DFT results

## CaPbBi₂ [No. 123]
r2SCAN+rVV10 results
net magnetization: 0.00 Bohr magnetons per atom

## Hg2InSe3I [C2/m]
r2SCAN+rVV10 results
density: 7.27 g/cc
ΔE vs. competing phases: 87 meV/atom
cohesive energy E_c: 2.32 eV per atom

## NaTlCO₃ [No. 12]
r²SCAN results
optical permittivity ε_opt: 3.72

## Ba₂Cd₃Sb₄ [No. 21]
r2SCAN, from the optical spectrum results
Drude plasma energy ħω_p: 3.09 eV